First-principles data

| Formula | Symmetry | Case | Theory | Volume [Å³ per atom] |
|---|---|---|---|---|
| Sn2SSe | Pmm2, #25 | -1% axial strain in the [010] direction | GGA-PBE | 27.2 |
| Si3C2Ge | I-4m2 | -0.8% uniaxial strain along [110] | GGA-PBEsol | 13.1 |
| SnCdS2 | R-3m, #166 | - | GGA-PBEsol | 21.8 |
| Co3Cu2 | C2/m, #12 | (100)-plane biaxial strain: -0.8% | GGA-PBEsol | 10.8 |